According to r²SCAN, the (01-12) surface of (COTe)(CO2)7 in R3 has a surface energy per unit area of 0.04 J m⁻². At the r²SCANh level, PdIn7V7O28(SO4) in P1 shows a volumetric mass density of 4.70 g/cc and an energy relative to competing phases of 19 meV/atom. At the r²SCAN+rVV10 level, KYGeS3 in Pnma shows a bulk modulus B of 33 GPa. At the r²SCAN+U level, La2Cu2O5 in Pm shows a formation energy from the elements of -2.38 eV atom⁻¹.